First-principles data

YZr3N4 (Cmmm), neutral N vacancy (next to 2 Y and 4 Zr), 32-atom cell / r²SCAN+SOC / N(E) within ~0.4 eV of EF 0.295 states/eV per atom
Sn2In2O7 (C2/m) / PBEsol / me* 0.20 m_0
Pd2YSi2, thin (100)-oriented layer, thickness ~8 Å, Ni replacing the outermost Pd atoms / HSEsol / theoretical energy gap 0.00 eV
Mg2PdAu8 (C2/m) / SOGGA / theoretical energy gap 0.00 eV
Al2Ga5InN8 (C222), neutral gallium on the aluminum site (Ga_Al), calculated in a cell of 32 atoms / HISS / theoretical largest energy gap near the Fermi level 3.781 eV / theoretical occupied-unoccupied gap 3.781 eV
RuWTi2 (110) surface (P4/mmm), slab thickness = 4.3 Å / optB88-vdW / E_vac − EF 4.18 eV
AlNiHf4 (101) surface (P4/mcc), slab thickness = 8.1 Å / r2SCAN / surface energy γ 1.94 J m⁻²
Hf4S3Se4Te (P3m1), lutetium atom occupying a hafnium lattice site (Lu_Hf) (site 2 of 4), 1 of 12 replaced / PBEsol (remark: doubtful: it includes the strain energy of another functional's geometry) / substitutional energy 0.10 eV